formula & space group & system & method & remark & result & lab value \\
\hline
Ti4TaCo5 & P4/mmm & - & r2SCAN + SOC & - & Ta orbital magnetic moment (spin quantization axis along c) -0.061 μB; Ta orbital moment for magnetization along [110] -0.066 μB & - \\
Mn$_3$Ru & Immm, no. 71 & - & r2SCAN + SOC & - & Ru orbital magnetic moment (spin quantization axis along a) 0.001 μB & - \\
Fr2NaHgF6 & Fm-3m & - & HSE & - & magnitude of the largest Hg magnetic moment within atomic spheres 0.33 μB; magnitude of the largest F magnetic moment within atomic spheres 0.12 μB & - \\
GdOBr & P4/nmm, no. 129 & - & r2SCAN + SOC & - & magnetocrystalline anisotropy constant -0.18 MJ/m³; MCA energy -0.069 meV per magnetic atom & - \\
NbPdPtAl & P4mm & - & r²SCAN & - & Pt-site V$_{zz}$ -0.59 ×10²¹ V/m²; EFG asymmetry parameter η at the Pt site 0.00 & - \\
wurtzite AlN & - & - & r²SCAN & signs depend on the cell's orientation & Pockels tensor component r$_{13}$ (electronic part) 0.03 pm/V; Pockels tensor component r$_{51}$ (electronic part) 0.03 pm/V & - \\
Ir2S3 & R-3c & - & r²SCAN & - & Ir-site V$_{zz}$ 3.48 ×10²¹ V/m²; EFG asymmetry parameter η at the Ir site 0.00; Ir quadrupolar coupling constant C$_Q$ (absolute value) 68.6 MHz; highest Ir NQR frequency 34.3 MHz & - \\
K$_3$Eu(PO$_4$)$_2$ & P2$_1$/m, no. 11 & at 300 kelvin & r²SCAN & - & heat-capacity-weighted anharmonic linewidth-to-frequency ratio in percent 3.1 & - \\
NiIrSn$_2$ & P-3m1, no. 164 & 193Ir Mössbauer effect & r²SCAN & - & Mössbauer quadrupole splitting of iridium -4.41 mm/s; Ir-site V$_{zz}$ -28.6 ×10²¹ V/m²; EFG asymmetry parameter η at the Ir site 0.00 & - \\
UO$_3$ & Pm-3m, no. 221 & U-site W (W$_{\mathrm{U}}$) & r2SCAN with HSE06 band edges & further charges may be stable; The perfect crystal gains by a distortion that a defect or a carrier set off in another calculation, so it is probably unstable at 0 K, and these numbers are for the undistorted form & zero-phonon line for electron capture in charge state +1 1.99 eV; free-to-bound emission peak (radiative electron capture, initial q = +1) 1.47 eV & - \\
Fe2Ni9Au & P4/mmm & 197Au Mössbauer spectrum & r²SCAN & - & Mössbauer quadrupole splitting of gold 0.02 mm/s & - \\
Cu2InAlTe4 & I-42m & neutral Al vacancy, Al-rich & r2SCAN+rVV10 & - & defect formation energy without geometry optimisation 2.66 eV & - \\
Ag$_2$AlBS$_4$ & I-4, no. 82 & - & r²SCAN & - & Ag RMS displacement per axis at 298 K 0.151 Å; Al RMS displacement per axis at 298 K 0.093 Å; B RMS displacement per axis at 298 K 0.092 Å; S RMS displacement per axis at 298 K 0.100 Å & - \\
ScVAl & Imma & - & r2SCAN + SOC & - & magnetocrystalline anisotropy constant 0.061 MJ/m³; MCA energy 0.021 meV per magnetic atom & - \\
BaSr$_2$OsO$_6$(O$_2$) & P2/m, no. 10 & 189Os Mössbauer effect & r²SCAN & - & Os Mössbauer quadrupole coupling constant e²qQ 10.00 mm/s; Os-site V$_{zz}$ 14.0 ×10²¹ V/m²; EFG asymmetry parameter η at the Os site 0.08 & - \\
Ti$_3$O$_3$N$_2$ & Cm, no. 8 & N-site S (S$_{\mathrm{N}}$), lattice site 2a (0.82 0 0.06), host decomposition products as atomic reservoirs & r2SCAN with HSE06 band edges & further charges may be stable & E$_{form}$ (E$_F$ at midgap) 0.49 eV & - \\
Co3AlSi5 & C2/c & - & r²SCAN & - & hyperbolic window width 0.00 eV & - \\
Ra$_4$Nb$_3$VO$_{12}$ & Im-3m, no. 229 & - & r²SCAN & - & Curie point 242 K; mean-field estimate of the ordering temperature 304 K; Θ$_{CW}$ 304 K & - \\
TaNbAu2 & Pmma & - & r²SCAN & - & Ta-site V$_{zz}$ 4.43 ×10²¹ V/m²; EFG asymmetry parameter η at the Nb site 0.18 & - \\
CaNi2Ga2 & I4/mmm & - & r2SCAN + SOC & - & magnetocrystalline anisotropy constant 0.022 MJ/m³; MCA energy 0.0057 meV per magnetic atom & - \\
Sc$_3$FeCo$_2$ & P4/mmm, no. 123 & - & r²SCAN & - & mean atomic spin moment of iron including its induced spin density 1.98 μB; mean atomic spin moment of cobalt including its induced spin density 0.96 μB & - \\
HfZr$_3$O$_8$ & P1, no. 1 & Hf-site Mn (Mn$_{\mathrm{Hf}}$), growth conditions most conducive to defect formation & r2SCAN with HSE06 band edges & - & E$_f$(q = +3, E$_F$ = E$_{VBM}$) -0.23 eV; E$_f$(q = +2, E$_F$ = E$_{VBM}$) -0.07 eV; E$_f$(q = +1, E$_F$ = E$_{VBM}$) 0.27 eV; E$_f$(q = 0, E$_F$ = E$_{VBM}$) 1.18 eV; E$_f$(q = -1, E$_F$ = E$_{VBM}$) 3.52 eV; E$_f$(q = -2, E$_F$ = E$_{VBM}$) 6.59 eV & - \\
Mg$_3$Si$_9$B$_{36}$C & R3m, no. 160 & at 600 kelvin & r²SCAN & - & phonon thermal conductivity in the a direction inside one 100 nm grain 1.9 W/(m K); b-axis lattice thermal conductivity of a single 100 nm grain 1.9 W/(m K); phonon thermal conductivity in the c direction inside one 100 nm grain 1.4 W/(m K) & - \\
NaCrVCl$_6$ & P-31c, no. 163 & - & r2SCAN + SOC & - & magnetocrystalline anisotropy constant -0.0082 MJ/m³; MCA energy -0.0053 meV per magnetic atom & - \\
diamond cubic Si & Fd-3m, no. 227 & interstitial Co (Co$_{\mathrm{i}}$) & HSE & - & E(+/0) - E$_{VBM}$ 1.12 eV; E$_{CBM}$ - E(+/0) 0.02 eV & Si (Fd-3m): defect level above the valence band = 0.31 eV (for Co, donor, assigned to interstitial Co, site assignment unconfirmed) \\
CuRuO(AsO$_4$) & P-1, no. 2 & - & r2SCAN shifted to the HSE06 gap & - & calculated energy difference ΔE (absorption onset minus band gap) 0.20 eV; threshold energy for direct absorption of 10 per micrometer 1.68 eV; α at 589 nm (direct transitions only) 37 per μm; ideal PCE at 0.5 μm absorber thickness (direct transitions only) 25.8 % & - \\
BaPdAuSn$_2$ & P4/nmm, no. 129 & - & r²SCAN & - & Au-site V$_{zz}$ -1.41 ×10²¹ V/m²; EFG asymmetry parameter η at the Au site 0.00; Au quadrupolar coupling constant C$_Q$ (absolute value) 18.6 MHz; highest Au NQR frequency 9.30 MHz & - \\
ZnCrP$_2$O$_7$ & P-1, no. 2 & - & r2SCAN + SOC & - & chromium orbital moment m$_{orb}$ for the [−0.67 −0.08 1] spin direction -0.033 μB; chromium orbital moment m$_{orb}$ for the [−0.04 1 0.04] spin direction -0.011 μB & - \\
Ba$_4$Pt$_2$Au & I-42d, no. 122 & - & r²SCAN & - & Au-site V$_{zz}$ -10.8 ×10²¹ V/m²; EFG asymmetry parameter η at the Au site 0.00; Au quadrupolar coupling constant C$_Q$ (absolute value) 143 MHz; highest Au NQR frequency 71.3 MHz & - \\
Ni$_4$Pd$_2$Pt & Cmmm, no. 65 & - & r²SCAN & - & Pt-site V$_{zz}$ 6.68 ×10²¹ V/m²; EFG asymmetry parameter η at the Pt site 0.06 & - \\
SrPt$_3$Al$_2$ & P6/mmm, no. 191 & - & r²SCAN & - & VLT (10 nm film) 31 % & - \\
Sr$_7$GeN$_6$ & Pbcn, no. 60 & native Ge interstitial (Ge$_{\mathrm{i}}$), in equilibrium with the competing phases the host would decompose into & r2SCAN with HSE06 band edges & - & E$_f$(q = +4, E$_F$ = E$_{VBM}$) -0.75 eV; E$_f$(q = +3, E$_F$ = E$_{VBM}$) 0.32 eV; E$_f$(q = +2, E$_F$ = E$_{VBM}$) 0.33 eV & - \\